Calculated properties

At the an optimally tuned hybrid level, BeNa₂Si₅O₁₂ (space group I4̄, #82) shows a computed band gap of 8.88 eV.
According to LDA, Fe3Al2Ge3 (space group P-1) has a magnetization M of 0.00 μB per atom.
According to r²SCAN, Ni3Al (space group I4/mmm) has a magnetization M of 0.20 μB per atom. In the lab, Ni3Al (L12, Pm-3m) shows a saturation moment per atom of 0.0575 μB.
At the r2SCAN+U+rVV10 level, CoO₂ (space group Pnnm, #58) shows a calculated density of 6.08 g/cc and a density of states at the Fermi level of 0.018 per eV per atom.
According to vdW-DF-cx, SmO₂H (space group P6₃mc, #186) has a calculated density of 6.73 g/cc and an energy above the convex hull of competing phases of 148 meV per atom.
According to r²SCAN, the (101) surface of Mn6Zn2N (space group I4/mmm) has a surface energy per unit area of 1.52 J/m².
According to DD-r2SCANH with spin-orbit coupling, Pd₃Li₂O₇ (space group C2/m, #12) has a DD-r²SCANH E_g(min. direct) − E_g(fundamental) of 0.10 eV.
According to r²SCAN, MnPS4 (space group I-4) has a magnetization M of 0.67 μB per atom.
At the HSE06 level, Ca2TeI2 (space group P-3m1) shows a computed band gap of 3.34 eV.
At the HSE06 level, HgLi₄As₂ (space group P6₃/mmc, #194) shows a computed minimum vertical gap between the valence and conduction bands of 1.32 eV.
At the r2SCAN+U level, Fe3O3(AsO4) (space group R3m) shows a calculated density of 4.41 g/cc and an energy above the convex hull of competing phases of 19 meV per atom.
According to r²SCAN, NaOsO3 (space group R-3) has a magnetization M of 0.00 μB per atom.
According to HSE06, SnMgCs₂ (space group Cmcm, #63) has a magnetization M of 0.00 μB per atom.
According to PBE, NiKCl₃ (space group P6₃/mmc, #194) has a computed minimum vertical gap between the valence and conduction bands of 1.36 eV.
At the r²SCAN level, ZnCo (space group Pm3̄m, #221) shows a magnetization M of 0.00 μB per atom.
According to r2SCAN+rVV10, Mn₃CoTlO₈ (space group R3̄m, #166) has a formation energy of -1.78 eV per atom.